First-principles data

We ran r2SCAN on r2SCAN+rVV10 geometries on an N atom (bonded to 2 C and Mo; 3.1 Å above the adsorbate-free surface's top heavy atom; one of 2 alike) of intact adsorbed Mo(NMe2)4 on amorphous Si3N4 with NH2 and NH surface densities of 4.3 and 4.3 nm⁻², respectively (at a coverage of 0.86/nm²) (remark: one small patch, and a learned potential made the glass; the surface is metastable, as it has a lower form; partly dissociated, with a bond stretched by over 18%; a bond of the surface opens) and found that its Q_Bader of N (ground state) is -1.16 e, its q_Bader(N) with the core hole (hole charge included) is -1.16 e and its increase in the adsorbate's Bader electron population with the core hole (an overestimate of the charge transfer) is 0.17.